Computed values

Crystal; Space group; Case; Method; Remark; Result
Ti2GeO6; Pbcn; temperature: 300; Boltzmann equation in the hybrid HSE06; -; "mean lattice thermal conductivity in HSE06 at 300 K 7.08 W/(m K); lattice thermal conductivity in its worst direction at 300 K by the Boltzmann equation in HSE06 6.25 W/(m K); ratio of the best direction's lattice thermal conductivity to the worst's at 300 K by the Boltzmann equation in HSE06 1.32; mean width of the phonons, as a share of their frequency, in HSE06 at 300 K 2.6 %; share of the lattice thermal conductivity that is tunnelling between modes at 300 K by the Boltzmann equation in HSE06 15.14 %"
MgSiF6; P312; temperature: 300; Boltzmann equation in the hybrid HSE06; -; "mean lattice thermal conductivity in HSE06 at 300 K 8.9 W/(m K); lattice thermal conductivity in its worst direction at 300 K by the Boltzmann equation in HSE06 7.96 W/(m K); ratio of the best direction's lattice thermal conductivity to the worst's at 300 K by the Boltzmann equation in HSE06 1.35; mean width of the phonons, as a share of their frequency, at 300 K by the Boltzmann equation in HSE06 1.55 %; share of the lattice thermal conductivity that is tunnelling between modes at 300 K by the Boltzmann equation in HSE06 3.21 %"
TlVTeO6; Cc; temperature: 300; Boltzmann equation in the hybrid HSE06; -; "mean lattice thermal conductivity in HSE06 at 300 K 1.73 W/(m K); lattice thermal conductivity in its worst direction at 300 K by the Boltzmann equation in HSE06 1.50 W/(m K); ratio of the best direction's lattice thermal conductivity to the worst's at 300 K by the Boltzmann equation in HSE06 1.25; mean width of the phonons, as a share of their frequency, in HSE06 at 300 K 6.7 %; share of the lattice thermal conductivity that is tunnelling between modes at 300 K by the Boltzmann equation in HSE06 37.45 %"
calcite-type FeBO3; -; temperature: 300; Boltzmann equation in the hybrid HSE06; without scattering by spins; "mean lattice thermal conductivity in HSE06 at 300 K 14.6 W/(m K); lattice thermal conductivity in its worst direction at 300 K by the Boltzmann equation in HSE06 13.90 W/(m K); ratio of the best direction's lattice thermal conductivity to the worst's at 300 K by the Boltzmann equation in HSE06 1.08"
CSe2; I-42d; temperature: 300; Boltzmann equation in the hybrid HSE06; -; "mean lattice thermal conductivity in HSE06 at 300 K 11.4 W/(m K); lattice thermal conductivity in its worst direction at 300 K by the Boltzmann equation in HSE06 10.74 W/(m K); ratio of the best direction's lattice thermal conductivity to the worst's at 300 K by the Boltzmann equation in HSE06 1.18; mean width of the phonons, as a share of their frequency, at 300 K by the Boltzmann equation in HSE06 0.69 %; share of the lattice thermal conductivity that is tunnelling between modes at 300 K by the Boltzmann equation in HSE06 0.77 %"
Cs2RbGaOS2; P21/c; temperature: 300; Boltzmann equation in the hybrid HSE06; -; "mean lattice thermal conductivity in HSE06 at 300 K 0.36 W/(m K); lattice thermal conductivity in its worst direction at 300 K by the Boltzmann equation in HSE06 0.32 W/(m K); ratio of the best direction's lattice thermal conductivity to the worst's at 300 K by the Boltzmann equation in HSE06 1.23; mean width of the phonons, as a share of their frequency, at 300 K by the Boltzmann equation in HSE06 7.50 %; share of the lattice thermal conductivity that is tunnelling between modes at 300 K by the Boltzmann equation in HSE06 45.71 %"
ZrRuTe; F-43m; temperature: 300; Boltzmann equation in the hybrid HSE06; -; "mean lattice thermal conductivity in HSE06 at 300 K 21.4 W/(m K); lattice thermal conductivity in its worst direction at 300 K by the Boltzmann equation in HSE06 21.41 W/(m K); ratio of the best direction's lattice thermal conductivity to the worst's at 300 K by the Boltzmann equation in HSE06 1.00; mean width of the phonons, as a share of their frequency, at 300 K by the Boltzmann equation in HSE06 0.30 %; share of the lattice thermal conductivity that is tunnelling between modes at 300 K by the Boltzmann equation in HSE06 0.00 %"
ZnGa2GeN4; Pmn21; temperature: 300; Boltzmann equation in the hybrid HSE06; -; "mean lattice thermal conductivity in HSE06 at 300 K 92.7 W/(m K); lattice thermal conductivity in its worst direction at 300 K by the Boltzmann equation in HSE06 90.14 W/(m K); ratio of the best direction's lattice thermal conductivity to the worst's at 300 K by the Boltzmann equation in HSE06 1.06; mean width of the phonons, as a share of their frequency, at 300 K by the Boltzmann equation in HSE06 0.45 %; share of the lattice thermal conductivity that is tunnelling between modes at 300 K by the Boltzmann equation in HSE06 0.26 %"